Computed values

HSE06 hybrid DFT run on MnSb2F8 in C2/m finished: max. abs. magnetic moment per Mn atom (within atomic spheres) = 4.27 μ_B
r2SCAN meta-GGA run on Rh2CoLaB in P4/mmm finished: bulk resistivity times mean free path along the axis where the product is largest = 26.9 ×10⁻¹⁶ Ω m², spin polarization of the current = -31 %